[PET-MAD-S 1.6 (machine-learned potential)] monoclinic YSc2AlN4 (space group Cm): average volume per atom = 11 A^3/atom
[PET-OMat-S (machine-learned potential)] monoclinic Hf2ZrTiO8 (space group Cm), under uniaxial strain of +1.5% in the [001] direction: average volume per atom = 14 A^3/atom